DFT results

Within r²SCAN, CaLa2Pd4Ga3 in P-4m2 is found to have a La 5d orbital occupancy per atom of 2.0, a centre of gravity of the occupied La 5d states with respect to the Fermi energy of -2.28 eV, a La 4f orbital occupancy per atom of 0.2, a centre of gravity of the occupied La 4f states with respect to the Fermi energy of -1.91 eV, a Pd 4d orbital occupancy per atom of 9.3 and a centre of gravity of the occupied Pd 4d states with respect to the Fermi energy of -3.34 eV. Within r²SCAN, Rb₂BeH₄ in Pnma, #62 is found to have a Rb 4p orbital occupancy per atom of 6.0, a VBM-referenced center of mass of the occupied Rb 4p partial DOS of -9.50 eV, a H 1s orbital occupancy per atom of 1.2 and a VBM-referenced center of mass of the occupied H 1s partial DOS of -0.95 eV. Y2FeIr2 in Immm was studied in r²SCAN, where its Y 4d orbital occupancy per atom equals 2.0, its centre of gravity of the occupied Y 4d states with respect to the Fermi energy equals -2.70 eV, its Fe 3d orbital occupancy per atom equals 6.5, its centre of gravity of the occupied Fe 3d states with respect to the Fermi energy equals -3.13 eV, its Ir 5d orbital occupancy per atom equals 8.1 and its centre of gravity of the occupied Ir 5d states with respect to the Fermi energy equals -2.85 eV. Within r²SCAN, BiTiSbO₆ in P3̄1c, #163 is found to have a Bi 6s orbital occupancy per atom of 1.8, a VBM-referenced center of mass of the occupied Bi 6s partial DOS of -8.47 eV, a Bi 6p orbital occupancy per atom of 1.2, a VBM-referenced center of mass of the occupied Bi 6p partial DOS of -4.37 eV, a Ti 3d orbital occupancy per atom of 1.9 and a VBM-referenced center of mass of the occupied Ti 3d partial DOS of -3.81 eV.